## NaYZnN2 (space group I4mm)
DFT-PBE results
volume per atom: 15.5 Å^3/atom

## Mg₂ZnO₃ (space group #71), (001) face, 13.6 Å thick film
DFT-HSE06 results
electron affinity (EA): 2.40 eV

## chalcopyrite NaPN2 (space group I-42d), Si substituting for P, 1 in 8
DFT-PBEsol results
unit-cell parameter a: 4.988 Å
cell parameter along the c axis: 7.080 Å
average distance from the dopant site to its 4 nearest neighbors: 1.722 Å
lattice volume change on a per-atom basis: 1.860 %

## FeCoNi (space group #107)
SevenNet-0 (machine-learned potential) results
remark: doubtful: it relaxed to a cell whose proportions differ from the given one's by over 8%; without LO-TO splitting
highest-frequency Γ mode without LO–TO splitting: 239 cm^-1

## MnCoSi (space group #62), (010) face, 7.1 Å thick film
DFT (LDA) results
mean NN distance: 2.276 Å
film thickness (nucleus to nucleus): 5.651 Å
shortest interatomic distance d_min: 2.181 Å

## Sn2GeSb6Te12, sheet
DFT-PBE results
mean NN distance: 3.044 Å
out-of-plane distance between the outermost atoms: 11.07 Å
unit-cell parameter a: 7.540 Å
mean interatomic distance between germanium and its 6 nearest neighbouring atoms: 3.056 Å
mean interatomic distance between tin and its 6 nearest neighbouring atoms: 3.154 Å

## InSb, (100) film, about 8 Å thick, with As for the outermost Sb
DFT-PBEsol results
electronic DOS in a window of about ±0.2 eV centered on the Fermi energy: 0.498 states/eV per atom

## Cs₂Ge₂Br₃I₃ (space group #8), Brᵢ× center, 30-atom supercell
DFT-PBEsol results
max. displacement of host atoms: 1.088 Å